DFT results

VGaCGe in P3m1, trigonal by MACE-MPA-0 (machine-learned potential) -> mean atomic volume 15.4 Å³ per atom
IrMo in P-3m1, trigonal by SCAN -> mean density of states in a window of roughly ±0.2 eV centred on EF 0.723 states/eV per atom, average electron speed at the Fermi level 5.083 10⁵ m/s
ordered InAs0.75P0.25 in P-43m, cubic, (001)-plane biaxial strain: +2.4% by PET-OMat-S (machine-learned potential) -> frequency of the lowest Γ-point optical mode (negative values denote imaginary frequencies) 55.39 1/cm
TiHfSr2O6 in Amm2, orthorhombic, (010)-plane biaxial strain: -2.4% by SevenNet-0 (machine-learned potential) -> mean atomic volume 13.0 Å³ per atom
Pt3AlAgO8 in R3m, rhombohedral, (0001)-plane biaxial strain: -1% by DFT (PBE) (remark: doubtful) -> directional harmonic mean hole mass ⟨1/mh*⟩⁻¹ 7.725 m_0
SnRb2O2 in P212121, orthorhombic, (001)-plane biaxial strain: -0.5% by DFT (PBE) -> calculated band gap 2.24 eV
AlGaCoPd in P4mm, tetragonal, at p = 8 GPa by DFT (PBEsol) -> total magnetic moment per atom 0.11 Bohr magnetons per atom
zinc-blende AlAs in F-43m, +4.5% uniaxial strain along [001], other dimensions held by PBE+D3(BJ) -> static εr 11.8; vs expt.: unstrained AlAs (zincblende, F-43m): static permittivity 10.1 (300 K)